According to BEEF-vdW, the neutral copper vacancy in CuCoAc2O6 [No. 12] (40-atom cell, from the pure elements) (remark: doubtful: it includes the strain energy of another functional's geometry) has a defect formation energy of 0.95 eV. According to SevenNet-0 (machine-learned potential), the (100) surface of SnInCu2 [No. 59] (8.1 Å film) has a surface energy of 0.70 J/m². According to r²SCAN, the (010) surface of LaN2 [No. 15] (4.1 Å film) has a surface energy of 1.23 J/m². At the r2SCAN+D3(BJ) level, a neutral Ti interstitial in TiBr2 [C2/m] (36-atom cell) shows a largest spin moment on one atom of 1.599 μB. At the HSE06+D3 level, HfZrSnSe6 [R3] shows a lattice constant a of 6.553 Å, a lattice constant c of 19.19 Å, a density of 6.021 g/cm³, a mean distance to the nearest neighbour of 2.676 Å and a mean spacing of the layers of 6.396 Å. At the LDA level, germanium incorporated on the phosphorus sublattice (site 7 of 7) in Ga3In4P7 [No. 160] (1 in 21) (remark: doubtful: it includes the strain energy of another functional's geometry) shows a substitution energy of 1.29 eV. At the HSE06+D3(BJ) level, a neutral hydrogen interstitial in WTaS3Se [No. 6] (24-atom cell, from the pure elements) (remark: doubtful: it includes the strain energy of another functional's geometry) shows a defect formation energy of -0.40 eV. At the r²SCAN level, In7As5Sb2 [No. 8] shows a lattice constant a of 7.640 Å, a lattice constant b of 4.407 Å and a lattice constant c of 25.40 Å. At the HSE06 level, the (001) surface of LuB12 [No. 225] (7.4 Å film) shows a work function of 5.32 eV. Measurements on LuB12 (phase not stated) find a work function of 4.3 eV (compact sample, effective value at 1900 K, thermionic emission). At the r²SCAN level, a neutral gallium interstitial in ordered GaP0.8Sb0.2 [No. 8] (30-atom cell, from the pure elements) shows a defect formation energy of 3.63 eV. At the HSE06 level, Co5Ir4 [No. 139] shows a density of states within about 0.4 eV of the Fermi level of 0.510 states/eV per atom, a spin polarisation near the Fermi level of 12.68 % and a largest spin moment on one atom of 2.015 μB. According to r²SCAN, a neutral Hg vacancy (site 4 of 5) in CdHg5STe5 [Cm] (36-atom cell, from the pure elements) has a defect formation energy of 1.56 eV. At the HSE06 level, tin incorporated on the vanadium sublattice (12-fold site) in V3B2 [No. 127] (1 in 18) shows a substitution energy of 2.91 eV. According to r²SCAN, the neutral hafnium vacancy (site 1 of 3) in ZrHf5C2N4 [No. 164] (36-atom cell) has a mean outward shift of the defect site's first shell of neighbours of 0.130 Å and a largest shift of a host atom of 0.149 Å. According to HSE03+SOC, the (10-10) surface of GaNi4Zr2Sb [No. 164] (7.1 Å film) has a work function of 3.72 eV. According to r²SCAN, Al4As3P [Pm-3m] has a density of 4.281 g/cm³, a mean distance to the nearest neighbour of 2.603 Å, a lattice constant a of 5.206 Å, a mean distance from As to its 6 nearest neighbours of 2.603 Å and a mean distance from P to its 6 nearest neighbours of 2.603 Å. At the optB88-vdW level, the (10-10) surface of Al2W3Ti3 [No. 155] (6.1 Å film) shows a work function of 4.18 eV. At the r2SCAN+rVV10 level, a freestanding sheet of RuSe2 [No. 12] (3 layers) shows an ionization potential of 5.16 eV. According to r2SCAN+D4, the (11-20) surface of AuInSb2 [No. 156] (4.3 Å film) has a work function of 4.96 eV. At the HSE06 level, a (001) surface slab of Ag2Au5Pd2 (about 8 Å thick (on the ordered crystal's own axes), with Cu for the outermost Au) shows a calculated band gap of 0.00 eV. According to PBEsol, Li4Zn2SiGeS8 [C2] has a mean distance from Si to its 4 nearest neighbours of 2.138 Å and a mean distance from Ge to its 4 nearest neighbours of 2.223 Å. At the HSE06 level, the neutral zirconium vacancy in AlGa2Zr [No. 119] (36-atom cell) shows a density of states within about 0.4 eV of the Fermi level of 0.267 states/eV per atom. According to TASK, H2InAsO5 [P-1] has a calculated widest gap near the Fermi level of 4.257 eV and a calculated gap between filled and empty levels of 4.257 eV. At the vdW-DF3-opt2 level, In substituting for Bi in GeBi2Te4 [R-3m] (1 in 8) shows a calculated widest gap near the Fermi level of 0.414 eV and a calculated gap between filled and empty levels of 0.414 eV. When undoped GeBi2Te4 (R-3m) is measured, the band gap is 0.18 eV. According to r2SCAN+D3(BJ), the (11-20) surface of InAgSe2 [No. 160] (6.5 Å film) has an electron affinity of 4.56 eV. At the HSE06 level, the (110) surface of HfY4N5 [No. 87] (21.3 Å film) shows a density of states within about 0.2 eV of the Fermi level of 0.187 states/eV per atom. At the HSE12s level, Cu3AsS4 [No. 121] shows a density of states within about 0.4 eV of the Fermi level of 0.000 states/eV per atom. According to WC, the (100) surface of Nb2CuSi2 [Immm] (5.5 Å film) has a work function of 4.18 eV. At the r²SCAN level, neutral zinc on the scandium site (13-fold site) in ZnSc2Y [No. 99] (32-atom cell) shows a density of states within about 0.4 eV of the Fermi level of 1.241 states/eV per atom. According to rev-vdW-DF2, a sheet of TaS2H [R3m] (1 layer) has an energy of formation of -0.94 eV per atom. According to HISS, the (101) surface of BaAl2Te4 [P4/nbm] (7.8 Å film) has an ionization potential of 6.02 eV. At the optB88-vdW level, the (100) surface of CoTi [No. 62] (5.2 Å film) shows a work function of 3.05 eV.